Calculated properties

Q: What does transition-state theory on optB88-vdW//r2SCAN+rVV10 (no better than guessing on published processes) give for the initial uptake of Mo(CO)6 after the inhibitor pyrrole (100 Pa; a full layer wherever it stays) on bare molybdenum(110) versus amorphous SiO₂, OH coverage 4.1 nm⁻² (precursor at 10 Pa) (remark: r2SCAN+rVV10 missed its lab check on sticking probabilities; first steps on ideal surfaces, not a film's selectivity; one patch of a glass that a learned potential made; the slab has a lower form; this approach missed its lab check on selectivity; uptake on Mo(110) may be too low; uptake on SiO2 is rough)?
A: The log10[uptake rate on Mo(110) / uptake rate on SiO₂] at 150 °C is -3.6, the log10[uptake rate on Mo(110) / uptake rate on SiO₂] at 250 °C is -3.5 and the log10[uptake rate on Mo(110) / uptake rate on SiO₂] at 350 °C is -3.4.